r²SCAN+rVV10 predicts that the (102) surface of LiZn2InO4 in I-4 has a depth of the valence band maximum below the vacuum level in semilocal DFT of 6.26 eV and a semilocal EA of 4.77 eV.
r²SCAN+rVV10 gives the LiRbO(001) surface in P4/nmm, No. 129 (atoms: as cut) a depth of the valence band maximum below the vacuum level in semilocal DFT of 1.40 eV and a semilocal EA of -2.29 eV.
r²SCAN+rVV10 gives the Bi₂Ca₂Ra₂O(001) surface in I4/mmm, No. 139 a depth of the valence band maximum below the vacuum level in semilocal DFT of 2.65 eV and a semilocal EA of 1.94 eV.
r²SCAN+rVV10 predicts that the (001) surface of AgCuAl2Te4 in P-4m2 has a depth of the valence band maximum below the vacuum level in semilocal DFT of 4.46 eV and a semilocal EA of 3.21 eV.
r²SCAN+rVV10 gives the (100) surface of PdS6Br2 in P21/c a depth of the valence band maximum below the vacuum level in semilocal DFT of 6.63 eV and a semilocal EA of 4.82 eV.
r²SCAN+rVV10 gives the tungsten(VI) dichloride dioxide(100) surface in Cc, No. 9 a depth of the valence band maximum below the vacuum level in semilocal DFT of 8.28 eV and a semilocal EA of 5.85 eV.
r²SCAN+rVV10 predicts that the Nb₂MoO₁₂Se₂(001) surface in C2, No. 5 has a depth of the valence band maximum below the vacuum level in semilocal DFT of 8.64 eV and a semilocal EA of 6.15 eV.
r²SCAN+rVV10 predicts that the Pb₂TlCl₇(001) surface in P2₁/m, No. 11 has a depth of the valence band maximum below the vacuum level in semilocal DFT of 8.21 eV and a semilocal EA of 5.89 eV.
r²SCAN+rVV10 predicts that the (0001) surface of GaAlS3 in P-3m1 has a depth of the valence band maximum below the vacuum level in semilocal DFT of 7.61 eV and a semilocal EA of 5.41 eV.
r²SCAN+rVV10 predicts that the (010) surface of CuSe3Br in Pmna has a depth of the valence band maximum below the vacuum level in semilocal DFT of 5.33 eV and a semilocal EA of 4.25 eV.
r²SCAN+rVV10 predicts that the r-boron nitride(112̄0) surface in R3m, No. 160 has a depth of the valence band maximum below the vacuum level in semilocal DFT of 8.02 eV and a semilocal EA of 3.36 eV. As measured, BN (cubic, F-43m) has an electron affinity of -0.3 eV.
r²SCAN+rVV10 predicts that the BiPbSbO₆(0001) surface in P312, No. 149 has a depth of the valence band maximum below the vacuum level in semilocal DFT of 5.61 eV and a semilocal EA of 3.77 eV.
r²SCAN+rVV10 gives the (100) surface of SrCdSnS4 in I-4 a depth of the valence band maximum below the vacuum level in semilocal DFT of 6.53 eV and a semilocal EA of 4.50 eV.
r²SCAN+rVV10 predicts that the MgPbGe₂Cl₁₄(0001) surface in P3̄1c, No. 163 has a depth of the valence band maximum below the vacuum level in semilocal DFT of 8.35 eV and a semilocal EA of 6.28 eV.
r²SCAN gives the InLuI₄(100) surface in P2/c, No. 13 a depth of the valence band maximum below the vacuum level in semilocal DFT of 5.80 eV and a semilocal EA of 3.00 eV.
r²SCAN+rVV10 predicts that the delafossite silver cobalt oxide(011̄2) surface in R3̄m, No. 166 has a depth of the valence band maximum below the vacuum level in semilocal DFT of 5.23 eV and a semilocal EA of 4.17 eV.
r²SCAN+rVV10 predicts that the (001) surface of ZnAl2Sb2I2 in P-4m2 has a depth of the valence band maximum below the vacuum level in semilocal DFT of 4.36 eV and a semilocal EA of 3.46 eV.
r²SCAN+rVV10 predicts that the (001) surface of LiInGeO4 in P4122 has a depth of the valence band maximum below the vacuum level in semilocal DFT of 8.28 eV and a semilocal EA of 5.31 eV.
r²SCAN+rVV10 predicts that the lithium hexafluoroplumbate(101̄0) surface in P3̄1m, No. 162 has a depth of the valence band maximum below the vacuum level in semilocal DFT of 9.36 eV and a semilocal EA of 5.49 eV.
r²SCAN+rVV10 predicts that the (001) surface of Li4TiS4 in I222 (against: water) has a depth of the valence band maximum below the vacuum level in semilocal DFT of 7.55 eV and a semilocal EA of 6.25 eV.
r²SCAN+rVV10 predicts that the defect chalcopyrite zinc gallium selenide(102) surface (atoms: as cut) has a depth of the valence band maximum below the vacuum level in semilocal DFT of 5.73 eV and a semilocal EA of 3.67 eV.
r²SCAN+rVV10 gives the WBiO₄Cl(001) surface in P4/nmm, No. 129 a depth of the valence band maximum below the vacuum level in semilocal DFT of 8.48 eV and a semilocal EA of 7.25 eV.
r²SCAN+rVV10 predicts that the chalcopyrite zinc silicon arsenide(110) surface has a depth of the valence band maximum below the vacuum level in semilocal DFT of 5.19 eV and a semilocal EA of 3.88 eV.
r²SCAN+rVV10 predicts that the thorium nitride bromide(001) surface in P4/nmm, No. 129 has a depth of the valence band maximum below the vacuum level in semilocal DFT of 6.23 eV and a semilocal EA of 3.34 eV.
r²SCAN+rVV10 predicts that the indium oxyfluoride(111) surface in Pbcm, No. 57 has a depth of the valence band maximum below the vacuum level in semilocal DFT of 6.69 eV and a semilocal EA of 4.89 eV.
r²SCAN+rVV10 gives the defect chalcopyrite Al₂HgSe₄(100) surface a depth of the valence band maximum below the vacuum level in semilocal DFT of 6.80 eV and a semilocal EA of 4.74 eV.
r²SCAN+rVV10 predicts that the Hf₂Br₆Cl(001) surface in P1̄, No. 2 (against: TiO2) has a depth of the valence band maximum below the vacuum level in semilocal DFT of 4.79 eV and a semilocal EA of 4.21 eV.
r²SCAN+rVV10 predicts that the ordered BeTe₀.₅Se₀.₅(110) surface in I4̄2d, No. 122 has a depth of the valence band maximum below the vacuum level in semilocal DFT of 5.69 eV and a semilocal EA of 3.24 eV.
r²SCAN+rVV10 predicts that the Zn₂GeSe₄(102) surface in I4̄2m, No. 121 has a depth of the valence band maximum below the vacuum level in semilocal DFT of 6.26 eV and a semilocal EA of 4.27 eV.
r²SCAN+rVV10 gives the (110) surface of Li2OsO5 in I4mm a depth of the valence band maximum below the vacuum level in semilocal DFT of 7.12 eV and a semilocal EA of 5.77 eV.
r²SCAN+rVV10 gives the (001) surface of Cs3Cd2Cl7 in I4/mmm a depth of the valence band maximum below the vacuum level in semilocal DFT of 6.11 eV and a semilocal EA of 2.94 eV.
r²SCAN+rVV10 gives the 2H delafossite copper indium oxide(101̄0) surface (against: TiO2) a depth of the valence band maximum below the vacuum level in semilocal DFT of 5.18 eV and a semilocal EA of 4.50 eV.